Calculated properties

Task: estimate the GGA-PBEsol result for MgV5Ru6 (Immm).
Answer: V/N 13.2 Å^3/atom

Q: What does HSE06 give for Se substituting for Cl in Ba2AuO2Cl (R-3m) (1 in 7) (remark: doubtful: the k-mesh, or the interpolation on it, may be too coarse)?
A: The highest spin magnetic moment among all atomic sites is 0.318 μ_B.